DFT results

gaseous Bi(NMe2)⁺, doublet, cation of: (dimethylamido)bismuth; ωB97X-D3(BJ); zero-point vibrational energy (ZPVE) 2.242 eV